Task: estimate the r2SCAN+U result for Cs2CrF6 in Fm-3m.
Answer: rigidity modulus 5.9 GPa, E 16.1 GPa, Poisson's ratio ν 0.35, density 3.99 g/cm3, bulk modulus (K) 18.4 GPa and universal anisotropy 0.30

Q: What does DFT-r2SCAN give for La2Cr2Si2N in C2/m?
A: The elastic stiffness constant C44 is 85.0 GPa, the elastic stiffness constant C55 is 68.2 GPa, the elastic stiffness constant C66 is 65.5 GPa, the elastic stiffness constant C15 is 10.8 GPa, the elastic stiffness constant C25 is -8.5 GPa and the elastic stiffness constant C35 is -17.4 GPa.

Q: What does DFT-r2SCAN give for Sr2InIrO6 in P21/c, No. 14?
A: The electron effective mass in a direction tilted 12 degrees from the c axis is 3.9 m_0, the me*[010] is 4.2 m_0 and the me* at 12° from the (100) plane normal is 6.3 m_0.

Task: estimate the DFT-r2SCAN result for CeCuOS in P4/nmm, No. 129.
Answer: calculated bandgap energy 0.18 eV

Q: What does r2SCAN+U give for Ba3NiGe2O8 in P-3m1?
A: The Ba 5p orbital occupancy per atom is 5.9, the barycentre of the filled part of the Ba 5p band referenced to the valence band edge Ev is -10.22 eV, the Ni 3d orbital occupancy per atom is 8.2, the barycentre of the filled part of the Ni 3d band referenced to the valence band edge Ev is -2.54 eV, the Ge 4s orbital occupancy per atom is 0.5 and the barycentre of the filled part of the Ge 4s band referenced to the valence band edge Ev is -6.37 eV.

Task: estimate the DFT-HSE06 result for AuGe(PO4)2 in C2/m, No. 12.
Answer: calculated direct gap Eg^dir 2.24 eV and calculated band-gap energy (incl. SOC) 2.04 eV

Task: estimate the DFT-r2SCAN result for Zr3Ir2PdZnGa2 in Amm2.
Answer: minimum Pd–Ga interatomic distance 2.57 Å, minimum Pd–Zn interatomic distance 2.61 Å, minimum Ir–Ga interatomic distance 2.67 Å and minimum Zr–Ir interatomic distance 2.78 Å

Q: What does DFT-r2SCAN give for Sr6RhZn in Amm2?
A: The average Sr Bader charge is 0.46 e, the average Rh Bader charge is -1.92 e and the average Zn Bader charge is -0.85 e.